the gas-phase ion-pair formation e⁻ + MnO(OH)2 → Mn(OH)2⁺ + O⁻ + e⁻; B2GP-PLYP-D3(BJ)//ωB97X-D3(BJ) (remark: not checked against measurements; spin-contaminated); thermochemical threshold at 0 K: 10.24 eV